Computed values

When interstitial C in 4H-SiC (P63mc) (4H polytype, charge 0, spin 1, about Cs symmetry, nucleus: C with 1 C at 1.36 Å and 2 Si at 1.78 Å, part of the defect, 1.36 Å from the atom with the most spin) is calculated with HSE06, the principal ¹³C hyperfine coupling constant of smallest magnitude is -6.16 MHz, the middle principal component of the carbon-13 HFC tensor (ordered by magnitude) is -18.5 MHz, the ¹³C hyperfine principal value A$_{zz}$ (largest in magnitude) is 60.6 MHz and the core-polarization contribution to the ¹³C isotropic hyperfine coupling constant is -35.0 MHz.